{"formula": "ordered TaW0.5Mo0.5P2", "sg": "P3m1", "xc": "PET-OMat-S (machine-learned potential)", "remark": "without LO-TO splitting", "ω_max(Γ) [cm^-1]": 437}